Computed values

L12 Cu3Ag (space group Pm-3m), ε_biax = +2% in the (001) plane by rVV10 -> mean Fermi velocity 8.565 10⁵ m/s
Zr2CN (space group P4/mmm), on the lattice of Nb2CN by revPBE (remark: doubtful) -> mean Fermi velocity 8.447 10⁵ m/s
trinickel silicide (Ni3Si) (space group Pm-3m), same cell size and shape as Ni3Ge by GGA-PBEsol -> mean Fermi velocity 1.612 10⁵ m/s, largest spin moment on one atom 0.000 μB
anti-NiAs-type niobium nitride by PBE+rVV10L (remark: doubtful) -> mean Fermi velocity 4.579 10⁵ m/s
europium sulfide (EuS) (space group Fm-3m) by LDA -> mean Fermi velocity 1.574 10⁵ m/s, largest spin moment on one atom 6.683 μB
Hg2Bi intermetallic (space group P6/mmm) by LDA -> mean Fermi velocity 9.019 10⁵ m/s
HgSnS2 (mercury tin sulfide) (space group P4mm) by GGA-PBEsol -> mean Fermi velocity 8.172 10⁵ m/s
NiAg intermetallic (space group P63/mmc) by GGA-PBE -> mean Fermi velocity 3.066 10⁵ m/s, largest spin moment on one atom 0.319 μB
hcp rhenium, ε_biax = +0.75% in the (0001) plane by LDA (remark: doubtful) -> mean Fermi velocity 5.029 10⁵ m/s
ZrN (space group P63/mmc), +1.5% biaxial strain in the (0001) plane by optB88-vdW (remark: doubtful) -> mean Fermi velocity 4.537 10⁵ m/s
CoCu3 intermetallic (space group Pmm2) by WC (remark: doubtful) -> mean Fermi velocity 2.852 10⁵ m/s
TiNiAl2 intermetallic (space group I4/mmm), under uniaxial strain of +4.5% in the [001] direction by GGA-PBE -> mean Fermi velocity 2.350 10⁵ m/s, spin polarisation near the Fermi level 12.83 %, largest spin moment on one atom 0.759 μB
Ni2SnBi (space group P-6m2), on the lattice of Cu2SnBi by revPBE (remark: doubtful) -> mean Fermi velocity 5.939 10⁵ m/s
MoRh (space group R-3m) by GGA-PBEsol (remark: doubtful) -> mean Fermi velocity 6.062 10⁵ m/s
1T-platinum diselenide by GGA-PBE (remark: doubtful) -> mean Fermi velocity 4.298 10⁵ m/s
Mn2PBr (space group R3m), pressure: 1.5 GPa by rev-vdW-DF2 -> mean Fermi velocity 2.097 10⁵ m/s, largest spin moment on one atom 3.387 μB